Simulation summary

HSE06+D3 run on C3Se8 (space group P-1), at 1 GPa finished: volume = 23.2 Å³/atom
TM run on trigonal Ga2CdAu2La (space group #164) (remark: doubtful: the cell isn't fully relaxed) finished: volume = 20.5 Å³/atom
hybrid DFT (HSE06) run on trigonal Nb2SrS6 (space group #162) finished: volume = 24.8 Å³/atom
DFT (PBEsol) run on orthorhombic Mg2SrO3 (space group #71) finished: volume = 12.2 Å³/atom